Crystal; Space group; Case; Theory; Remark; Result
elementary step RuH2(PF3)2* + * → RuH2(PF3)* + PF3* on Al-terminated RuAl(100); -; -; harmonic transition-state theory on r²SCAN+rVV10//rev-vdW-DF2; the same calculation in rev-vdW-DF2 missed its lab check on barriers; "log10 k_fwd (s⁻¹) at 200 °C -7.8; log10 k_fwd (s⁻¹) at 300 °C -3.9; log10 k_fwd (s⁻¹) at 400 °C -1.2"
gas-phase ion-pair formation e⁻ + MoCl4(OMe) → MoCl4⁻ + OCH3⁺ (rearranged) + e⁻; -; -; ωB97M-V//ωB97X-D3(BJ); "not checked against measurements; far from the other functionals"; 0 K thermochemical threshold energy 6.36 eV
HfO2/SiO2 on Si0.75Ge0.25(001) strained to Si; -; "O atom (bonded to 1 P at 1.63 Å and 1 Si at 1.64 Å with an angle of 151°; bonded to the added P; at the Si0.75Ge0.25/SiO2 interface at the channel's lower face) at a Si dangling bond (backed by two Ge and one O) with P in place of the Si (charge 0; 0.3 Å into the Si0.75Ge0.25 from the Si0.75Ge0.25/SiO2 interface at the channel's lower face) in a stack"; HSE06 ΔSCF; "atoms' shifts narrowly missed their lab check; one small model of the interface; the alloy is an ordered stand-in"; O 1s binding energy shift with respect to the average peak position within the amorphous SiO2 on top of the channel without the defect -1.04 eV
gas-phase dissociative ionization e⁻ + PtMe2 → PtMe + CH3⁺ + 2 e⁻; -; -; r²SCAN-D4//ωB97X-D3(BJ); "not checked against measurements; includes a large, rough spin-orbit shift"; 0 K thermochemical threshold energy 12.96 eV
CH2(ads) → CH(ads) + H(ads) on Al-terminated Al3Ti(110); -; -; r²SCAN+rVV10//rev-vdW-DF2; the same calculation in rev-vdW-DF2 missed its lab check; energy barrier for the surface reaction from the adsorbed initial state 0.68 eV
hexagonal AlN; #186; wurtzite, [2-1-10] tension at a fixed hydrostatic pressure of 8 GPa, other stress components relaxed, stress and strain relative to the hydrostatic state; RPBE; not checked against measurements; "ideal tensile strength (first maximum of the true stress) 30.3 GPa; critical engineering strain εc at peak tensile stress 15 %"
amorphous In-Ga-Zn oxide (In:Ga:Zn = 1:1:2); -; In atom (bonded to 5 O at 2.07 to 2.19 Å), defect-free, quenched sample 3; LAK on r²SCAN geometries; "such values missed their lab check, which had only other elements; a learned potential made the glass"; quadrupole coupling constant C_Q of ¹¹⁵In 262 MHz
SiHI3 adsorbed at the Si-terminated (011) face of MnP-structured RhSi, with axes b < a < c; -; -; rev-vdW-DF2; "this method missed its lab check on binding energies; some starts fell apart, so it may be short-lived"; "G_ads (harmonic), 10 Pa, 200 °C 0.46 eV; G_ads (harmonic), 10 Pa, 300 °C 0.72 eV; G_ads (harmonic), 10 Pa, 400 °C 0.98 eV"
monoclinic NbSe3; #11; r2SCAN-optimized geometry with lattice parameters b < a < c; PBEsol + Boltzmann transport with a constant mean free path; "the same calculation in r2SCAN missed its lab check; without dispersion, so weakly bound layers or chains may lie too far apart; so anisotropic that a polycrystal's value can lie far from the mean; numerically unsure, as it hardly conducts in one direction"; 295 K Hall concentration (unsigned, from the mean Hall coefficient) 0.137 ×10²² cm⁻³
gaseous HN3; -; name: hydrazoic acid; ωB97M-V//ωB97X-D3(BJ); -; "N 2p character of the orbital vacated on vertical ionization 99 %; r.m.s. radius of the orbital that loses an electron on vertical ionisation 1.4 Å"
the gas-phase abstraction CoCl2 + CH3 → CoCl + CH3Cl; -; -; ωB97X-D3(BJ); -; "transition-state entropy at 298 K and 1 bar (relative to the separated reactants, triplet path) -134.2 J/(mol K); zero-point contribution to the transition-state enthalpy (relative to the separated reactants, triplet path) 13.1 kJ/mol"
HfO2/nitrided SiO2 on Si(001); -; "Si dangling bond (backed by two Si and one O) (charge +1; 0.9 Å into the Si from the Si/SiO2 interface at the channel's upper face; nearest its centre are Si at 0.0 Å, O at 1.6 Å and Si at 2.3 Å) in a stack"; PBEsol on HSE06 geometries; "atoms' shifts narrowly missed their lab check; one small model of the interface"; initial-state O 1s BE with the defect minus that without it, for one atom 4.2 Å from the defect center 0.05 eV
a-InGaZnO4 (cooling rate 270 K/ps); -; "O atom (bonded to 1 In, 2 Ga and 1 Zn; 2.98 Å from the defect) at interstitial H (charge -1; as a hydroxyl; nearest metals Ga at 2.3 Å, Ga at 2.6 Å, In at 2.9 Å, Ga at 2.9 Å and Zn at 3.0 Å)"; DFT-r2SCAN; "not checked against measurements; a learned potential made the glass; metals trap two of the electrons, and in HSE06 such forms are almost never as stable as charge +1; includes a lasting rearrangement of the glass; without the cell's charged background, about 0.2 eV higher per unit of positive charge; with the core hole its sign may differ"; "initial-state O 1s core-level shift (CLS) from the mean O binding energy in the defect-free film 0.72 eV; initial-state chemical shift of the O 1s XPS binding energy from the same atom's defect-free value 0.02 eV"
orthorhombic ZrO2; #29; H_{O} center, lattice site of multiplicity 4 and Wyckoff letter a, bonded to 3 Zr and 1 O, bond lengths averaging 2.23 Å; DFT-r2SCAN; -; "unpaired electron number in the q = +1 state 0.0; unpaired electron number in the q = 0 state 1; unpaired electron number in the q = -1 state 0.0"
Mg (single atom) / free-standing pristine 1L 1T-HfS2; -; adatom at its adsorption site, supercell with 48 sheet atoms; HSE06+rVV10 on r²SCAN+rVV10 geometries; the spin state depends on the k-mesh; "top filled electronic level, measured from the vacuum level on the side where the atom sits -4.51 eV; lowest unoccupied level relative to vacuum on the atom side -4.26 eV"
amorphous WO3 with 4.1 OH/nm² (model of the native oxide on W); -; "MoO2Cl2 adsorbed on a full inhibitor layer of bis(dimethylamino)dimethylsilane (bound by SiMe2(NMe2)2 + 2 H* → SiC4H13N* + C2H7N; 2.0 per nm²), less one molecule per cell,, surface cell area 1.46 nm², p = 10 Pa"; transition-state theory on ωB97M-V//r²SCAN+rVV10; "not checked against measurements; one patch of a glass that a learned potential made; with estimated vibrations"; log10 of the equilibrium fractional coverage by the intact molecule at 400 °C, ignoring reactions -5.0